Simulation summary

| Compound | System | Functional | Remark | Result |
|---|---|---|---|---|
| low-density a-InGaZnO4 (ρ = 5.53 g/cm³) | O atom (of a hydroxyl; neighbours In at 2.18 Å (which has 6 O), In at 2.25 Å (6 O); H at 0.967 Å; 0.97 Å from the defect) at interstitial H (charge +1; as a hydroxyl; nearest metals In at 2.7 Å, In at 2.8 Å, In at 3.0 Å, Ga at 3.2 Å and Ga at 3.3 Å), broadening width 1 eV, energies corrected to reproduce the experimental peak in ZnO | r2SCAN with a full core hole | not checked against measurements; a learned potential made the glass; includes a lasting rearrangement of the glass | peak cross-section of the O K-edge absorption (1st of 2 peaks) 1.47 Mb; peak cross-section of the O K-edge absorption (2nd of 2 peaks) 0.77 Mb |
| amorphous multicomponent oxide with In, Ga and Zn cations in a mole ratio of 3:2:1 | O atom (neighbours Ga at 2.09 Å (which has 5 O), In at 2.12 Å (5 O), In at 2.13 Å (6 O), In at 2.24 Å (6 O)), defect-free, melt-quenched sample 4, broadened by 1 eV, energy scale aligned to the experimental peak of ZnO | r2SCAN with a full core hole | not checked against measurements; a learned potential made the glass | peak cross-section of the O K-edge absorption (1st of 2 peaks) 1.22 Mb; peak cross-section of the O K-edge absorption (2nd of 2 peaks) 1.01 Mb |
| amorphous oxide of Ga and Zn in the atomic ratio 1:1 | O atom (neighbours Zn at 1.86 Å (which has 5 O), Ga at 1.88 Å (5 O), Zn at 1.94 Å (5 O)), defect-free, melt-quenched sample 8, broadened by 1 eV, energy scale aligned to the experimental peak of ZnO | r2SCAN with a full core hole | not checked against measurements; a learned potential made the glass | peak cross-section of the O K-edge absorption (1st of 2 peaks) 1.10 Mb; peak cross-section of the O K-edge absorption (2nd of 2 peaks) 0.45 Mb |
| amorphous oxide of In and Ga in the atomic ratio 1:2 | O atom (neighbours Ga at 1.80 Å (which has 4 O), Ga at 1.88 Å (4 O), In at 2.13 Å (5 O); 1.42 Å from the defect) at an O vacancy (charge +2; the missing O was bonded to 1 In and 2 Ga; nearest metals Ga at 1.7 Å, Ga at 1.9 Å, In at 2.2 Å, In at 3.2 Å and Ga at 3.5 Å), broadening width 1 eV, energies corrected to reproduce the experimental peak in ZnO | LAK with a full core hole on r2SCAN geometries | not checked against measurements; a learned potential made the glass | peak cross-section of the O K-edge absorption (1st of 3 peaks) 1.25 Mb; peak cross-section of the O K-edge absorption (2nd of 3 peaks) 0.64 Mb; peak cross-section of the O K-edge absorption (3rd of 3 peaks) 0.69 Mb |